Task: estimate the DFT (r2SCAN) result for the lanthanum tantalum oxide LaTa₂O₆ (C2/m, No. 12).
Answer: calculated energy gap 0.00 eV

Task: estimate the hybrid DFT (HSE06) result for the copper chloride CuCl₂ (P1̄, No. 2).
Answer: calculated energy gap 2.40 eV

Task: estimate the r2SCAN+U result for LaCr₃(BO₃)₄ (R32, No. 155).
Answer: calculated energy gap 3.11 eV

Q: What does hybrid DFT (HSE06) give for the calcium tin oxide Ca₆SnO₈ (Fm3̄m, No. 225)?
A: The calculated energy gap is 4.95 eV.